1. AgNCO (P21/m, monoclinic): r2SCAN+D3(BJ) formation energy -0.3 eV per atom; vs observed: formation enthalpy = -21.2 kcal/mol (cyanate, single crystal)
2. Ge2TiF8 (C2/m, monoclinic): r2SCAN+rVV10 (remark: doubtful) lowest optical phonon at the zone centre (negative if imaginary) -71.67 cm⁻¹
3. LiNbO3-type ZnTiO3 (R3c), -0.8% uniaxial strain along [1-100]: DFT (r2SCAN) static dielectric constant 33; vs observed: unstrained ZnTiO3 (R-3): static permittivity = 19 (ceramic, at 10 GHz)
4. LaSc4 (I4/mmm): DFT (LDA) density of states within about 0.2 eV of the Fermi level 1.868 states/eV per atom
5. Sr2CaS3 (P-3m1): SOGGA formation energy -2.1 eV per atom
6. Al2Pt2NiCa (Cmmm, orthorhombic): DFT (r2SCAN) formation energy -0.9 eV per atom
7. ZnHg3MgTe5 (R3m, rhombohedral): PET-OMAD-S (machine-learned potential) volume 33 Å³ per atom
8. AgCuSn (Amm2): DFT (LDA) (remark: doubtful: it includes the strain energy of another functional's geometry) formation energy 0.2 eV per atom
9. Sc2Co2Al (Immm): hybrid DFT (HSE06) elastic Debye temperature 361.5 K
10. Ag3CuNa2Cl6 (C2, monoclinic): DFT-PBEsol electron effective mass 0.33 electron masses
11. V3TiC4 (Pmm2, orthorhombic): PET-MAD-S 1.6 (machine-learned potential) elastic Debye temperature 628.2 K
12. WFr2OCl5 (I4mm, tetragonal): HSE12 volume 32 Å³ per atom
13. hexagonal close-packed titanium, under +4.5% shear between [11-20] and [1-100]: SCAN density of states within about 0.2 eV of the Fermi level 1.026 states/eV per atom, mean Fermi velocity 2.976 10⁵ m/s, energy relative to the unstrained cell 5.571 meV/atom, shear stress 2.027 GPa
14. Mg3LiKO4 (Cm, monoclinic): DFT-PBEsol bulk modulus 76 GPa
15. AlCuRuMo5 (Pmm2, orthorhombic): hybrid DFT (HSE06) volume 14 Å³ per atom
16. cadmium cyanamide (R-3m, rhombohedral), -0.5% (0001) biaxial strain: DFT (LDA) theoretical band gap 2.2 eV